Simulation summary

Y6BiAs2S3 (C2/m) was studied in DFT (r2SCAN), where its Y-4d N(E_F) per eV per Y atom equals 0.55, its Bi-6s N(E_F) per eV per Bi atom equals 0.004, its Bi-6p N(E_F) per eV per Bi atom equals 0.15, its As-4s N(E_F) per eV per As atom equals 0.003, its As-4p N(E_F) per eV per As atom equals 0.076 and its S-3p N(E_F) per eV per S atom equals 0.061.